According to RPBE ΔSCF on r2SCAN+rVV10 geometries, a surface Cu atom (bonded to 8 Cu, and to N of the adsorbate; 0.1 Å above the adsorbate-free surface's top heavy atom; one of 2 alike) beside intact adsorbed NH2 on bare (100)-oriented copper surface (at a coverage of 0.99/nm²) has a Cu 2p3/2 BE (vs. EF, one-point calibration to experiment) of 932.40 eV and an EB(Cu 2p3/2) − EB(substrate Cu 2p3/2) of -0.41 eV.